First-principles data

1. MgPb2Sn2Se5 in Imm2, neutral Sn vacancy (site 2 of 2), 30-atom cell, from the pure elements: r2SCAN+rVV10 formation energy E_f 0.86 eV
2. Ca2IrAgC in P4/mmm, No. 123, neutral missing carbon atom, relative to the pure elements, supercell of 30 atoms: PET-MAD-S 1.6 (machine-learned potential) formation energy E_f 1.09 eV